First-principles data

| compound | symmetry | case | functional | wavenumber of the most intense infrared band in the 50–130 cm⁻¹ region [cm-1] | IR intensity of the strongest mode between 50 and 130 cm⁻¹ [km/mol per formula unit] | volume-normalised total infrared band strength in the range 50–130 cm⁻¹ [km/mol per Å³] | IR intensity ratio I_max(50–130 cm⁻¹)/I_total(full spectrum) [%] | frequency of the highest optical mode at q = 0 neglecting LO–TO splitting [cm-1] |
|---|---|---|---|---|---|---|---|---|
| rhombohedral KScSe2 | #166 | window: 50 130 | r²SCAN | 109 | 7 | 0.07 | 0.0 | 279 |